{"formula": "Mg₁₆GeTe₁₈", "sg": "P3", "xc": "r2SCAN+rVV10", "density [g/cm³]": 3.89, "energy above competing phases [meV/atom]": 26, "cohesive energy [eV/atom]": 3.14}
{"formula": "CuSc₁₅O₁₆(SeO₃)₈", "sg": "P1", "xc": "HSE06", "calculated band gap with spin-orbit coupling [eV]": 2.71}
{"formula": "Mg2RhGe", "sg": "P63/mmc", "xc": "LDA", "calculated band gap [eV]": 0.0}
{"formula": "WSi₂O₇", "sg": "P4bm", "xc": "HSE06", "calculated least direct gap [eV]": 4.85}
{"formula": "CuTiRuO6", "sg": "Pc", "xc": "r2SCAN", "volume [Å³/atom]": 10}
{"formula": "cubic spinel zinc thioaluminate", "xc": "r2SCAN+U, scaled to measurement", "energy of Mn²⁺'s emission from r2SCAN+U [eV]": 2.16}
{"formula": "CsZr₉N₁₂", "sg": "C2/m", "xc": "r2SCAN+rVV10", "net moment [μB/atom]": 0.0}
{"formula": "CsGa₃Th₃Te₃", "sg": "P3̄1m", "xc": "r2SCAN", "shear modulus [GPa]": 20, "Young's modulus [GPa]": 52}
{"formula": "AlNbO3", "sg": "P-62m", "xc": "r2SCAN", "energy of formation [eV/atom]": -2.9}
{"formula": "NaTlCu₁₂Al₁₆Th₂O₄₈", "sg": "Cmmm", "case": "(111) face", "xc": "r2SCAN", "remark": "may be polar", "surface energy [J/m2]": 1.8}
{"formula": "Zr₂TeO₆", "sg": "P2₁/c", "xc": "r2SCAN", "electronic permittivity by r2SCAN": 4.94}
{"formula": "Co₇Ge₂", "sg": "P2₁/m", "case": "(010) face", "xc": "r2SCAN", "adsorption energy of F by r2SCAN [eV]": -0.65}
{"formula": "Li₇Sr₄CuSi₄O₁₆", "sg": "P2", "xc": "r2SCAN", "density [g/cm³]": 3.85, "cohesive energy [eV/atom]": 5.48}
{"formula": "W₂ReFeB₃", "sg": "Cmcm", "xc": "r2SCAN, with the LDA for the positron", "positron lifetime in the perfect crystal [ps]": 90}
{"formula": "BiBS₃", "sg": "R3̄", "xc": "r2SCAN+rVV10", "volume [Å³/atom]": 22}
{"formula": "KSr₇Ir₄Ta₄O₂₄", "sg": "P1̄", "case": "neutral V(O) center, O-rich chemical potentials", "xc": "r2SCAN", "defect formation energy [eV]": 4.3}
{"formula": "Ni₄Al₃Si", "sg": "R3", "case": "(101̄1) face, slab: large", "xc": "the study of adsorption in BEEF-vdW (on RPBE's structures)", "spread of the adsorption energy of Cl over BEEF-vdW's ensemble [eV]": 0.14, "spread of the adsorption energy of OH over BEEF-vdW's ensemble [eV]": 0.20, "spread of the adsorption energy of Cl less that of OH over BEEF-vdW's ensemble [eV]": 0.09}
{"formula": "InRh₁₂Sb₁₀Se₁₃", "sg": "P3", "case": "(101̄1) face", "xc": "RPBE", "adsorption energy of H by RPBE [eV]": -0.23}
{"formula": "orthorhombic tungsten dioxide", "sg": "Pnma", "xc": "r2SCAN+U", "energy of formation [eV/atom]": -1.9, "expt.": "WO2 (P21/c): formation enthalpy = -589.5 kJ/mol (298.15 K)"}
{"formula": "Eu3GaO", "sg": "Cmcm", "xc": "r2SCAN", "largest atomic moment [μB]": 6.76, "magnetisation [T]": 0.00, "size of the spin polarisation at Fermi level [%]": 0.00, "lead of parallel spins over the best other order [meV per magnetic atom]": -11.1}
{"formula": "Sr4Ca6(O2)(PO4)6", "sg": "P-3", "xc": "r2SCAN", "bulk modulus [GPa]": 88}
{"formula": "Sr2YSbO6", "sg": "Fm-3m", "xc": "r2SCANh", "volume [Å³/atom]": 14}
{"formula": "Ba2AlTaO6", "sg": "Fm-3m", "xc": "HSE06", "calculated least direct gap [eV]": 5.19}
{"formula": "MnSiO3", "sg": "C2/c", "xc": "r2SCAN+U", "density [g/cm³]": 3.75, "energy above competing phases [meV/atom]": 5, "expt.": "MnSiO3 (rhodonite, triclinic, P-1): density = 3.72 g/cm³"}
{"formula": "NbCuAg", "sg": "Cmme", "xc": "r2SCAN", "surface energy of the lowest termination of the easiest face [J/m²]": 0.81, "work function of the lowest termination of the easiest face [eV]": 4.21}
{"formula": "Cs₃Zn₃As₂P", "sg": "Cmcm", "xc": "the study of doping limits (r2SCAN, against HSE06's band edges)", "p-type doping limit above the valence-band top [eV]": -0.49, "n-type doping limit below the conduction-band bottom [eV]": -0.43}
{"formula": "CdCl₂·H₂O", "sg": "C2/m", "xc": "r2SCAN+rVV10", "volume [Å³/atom]": 17}
{"formula": "NiGe(OH)₆", "sg": "P1̄", "xc": "r2SCAN+U", "remark": "the magnetic order is undecided", "net moment [μB/atom]": 0.0}
{"formula": "Pt₂CuGa", "sg": "Pmmn", "xc": "r2SCAN", "energy of formation [eV/atom]": -0.5}
{"formula": "V2Mo2O11", "sg": "P-1", "xc": "r2SCAN", "density [g/cm³]": 3.87, "cohesive energy [eV/atom]": 5.69}
{"formula": "LaSbS3", "sg": "Pna21", "xc": "HSE06", "calculated least direct gap [eV]": 2.04, "calculated band gap with spin-orbit coupling [eV]": 1.84}
{"formula": "NaBC", "sg": "P6̄m2", "xc": "r2SCAN", "volume [Å³/atom]": 9}